Simulation summary

Within r2SCAN, an O atom (bonded to 1 Ga and 2 Zn; 3.44 Å from the defect) at an O vacancy holding two H (charge 0; as two H on metals; the missing O was bonded to 1 Ga and 2 Zn; nearest metals Zn at 1.5 Å, Zn at 2.7 Å, Zn at 2.8 Å, Zn at 3.5 Å and Ga at 3.5 Å) in non-crystalline InGaZnO4 (remark: such values missed their lab check; a learned potential made the glass; the structure isn't a minimum in HSE06; includes a lasting rearrangement of the glass) is found to have an electric quadrupole coupling constant C_Q of the O-17 nucleus of 4.34 MHz and a quadrupole asymmetry parameter η of 0.34.